{"compound": "triclinic Mg₂ZnCoF₈", "space_group": "P1̄", "method": "r2SCAN+rVV10", "remark": "doubtful: it includes the strain energy of another functional's geometry", "energy of mixing from Mg3CoF8 and Zn3CoF8 in the C2/m structure [meV/atom]": 0.336}